Simulation summary

| compound | case | functional | remark | result |
|---|---|---|---|---|
| adsorbate-free Co(0001) | surface Co atom (bonded to 9 Co, and to C of the adsorbate; 0.1 Å above the adsorbate-free surface's top heavy atom; one of 3 alike) beside reacted AlMe2Cl (split into CH3Al (on Co), CH3 (on Co) and Cl (on Co)), at a coverage of 1.19/nm² | r2SCAN ΔSCF on r2SCAN+rVV10 geometries | its lab check passed, but had no case like this; other products may be lower; about the mean of a spin-split line | XPS chemical shift of Co 2p3/2 from the substrate component -0.04 eV; initial-state contribution to the Co 2p3/2 core-level shift relative to the substrate peak -0.07 eV; final-state component of the Co 2p3/2 CLS (referenced to the substrate line) 0.03 eV |
| adsorbate-free CoSi2(111) cut to expose an intact Si-Co-Si sandwich layer | surface Co atom (bonded to 7 Si, and to C of the adsorbate; 0.4 Å below the adsorbate-free surface's top heavy atom) beside reacted CF3COOH (split into OH (on Co and Si) and C2F3O (on Co and Si)), at a coverage of 0.91/nm² | RPBE ΔSCF on r2SCAN+rVV10 geometries | its lab check passed, but had no case like this; other products may be lower | XPS chemical shift of Co 2p3/2 from the substrate component 0.45 eV |